Computed values

Q: What does PBE0 give for K3YV2O8 in P-3m1?
A: The calculated maximum gap around the Fermi energy is 5.688 eV and the calculated energy of the lowest unoccupied state relative to the highest occupied state is 5.688 eV.

Task: estimate the GGA-PBEsol result for Ga$_{4}$PtRu$_{3}$ in R-3m, #166.
Answer: minimum optical phonon frequency ω$_{min}$ at the Γ point (imaginary modes negative) 104.9 cm⁻¹